Computed values

Within MS1, RbK4AuSb2 in R-3m is found to have an E_f of -0.5 eV per atom.